Calculated properties

Crystal; Symmetry; Method; Result
Hg3Zn2S5; R3m, no. 160; PET-MAD-S 1.6 (machine-learned potential); "shear modulus (Hill average) 18.97 GPa; Young's modulus (Hill average) 51.58 GPa; elastic constant C11 85.69 GPa; elastic constant C12 45.27 GPa; elastic constant C13 44.25 GPa; elastic constant C33 116.9 GPa"
Ag2TeI4; I4/m, no. 87; GFN1-xTB (tight binding); "shear modulus (Hill average) 6.44 GPa; Young's modulus (Hill average) 15.99 GPa; elastic constant C11 19.16 GPa; elastic constant C12 0.00 GPa; elastic constant C13 8.08 GPa"
CdZnSnSe4; I-4, no. 82; PET-MAD-S 1.6 (machine-learned potential); "shear modulus (Hill average) 18.80 GPa; Young's modulus (Hill average) 47.49 GPa; elastic constant C11 48.20 GPa; elastic constant C12 25.42 GPa; elastic constant C13 26.38 GPa; elastic constant C33 47.79 GPa"
LaCuO2; C2/m, no. 12; r²SCAN; "shear modulus (Hill average) 26.44 GPa; Young's modulus (Hill average) 73.37 GPa; Poisson's ratio (Hill average) 0.388; longitudinal speed of sound in a polycrystal 5.174 km/s; transverse speed of sound in a polycrystal 2.216 km/s; elastic Debye temperature 284.1 K"